Calculated properties

r²SCAN run on Au4CuSi (space group P4/mmm, no. 123) finished: cell volume per atom = 17.6 Å³/atom
HSE run on BaAgAl2Si (space group Imm2) finished: electronic density of states near the Fermi level (within about 0.2 eV) = 0.211 states/eV per atom
r²SCAN run on KVBrCl5 (space group Imm2, no. 44) finished: ΔEf = -1.42 eV per atom
rev-vdW-DF2 run on VSeTe (space group C2/m, no. 12) (remark: doubtful: it includes the strain energy of another functional's geometry) finished: ΔEf = -0.49 eV per atom
HSE run on Zr2Ir (space group I4/mcm, no. 140), +4.5% shear strain between [100] and [001] (remark: without LO-TO splitting) finished: highest phonon wavenumber at q = 0 (without LO–TO splitting) = 208 cm-1
optB88-vdW run on WPd2Ag (space group P4/mmm, no. 123) finished: cell volume per atom = 16.0 Å³/atom
RS-DDH run on MgInAlSe4 (space group I-4) finished: calculated electronic band gap = 3.11 eV
HSE run on LuIr (space group P63/mmc, no. 194) finished: electronic density of states near the Fermi level (within about 0.2 eV) = 0.501 states/eV per atom, ⟨vF⟩ = 3.612 10⁵ m/s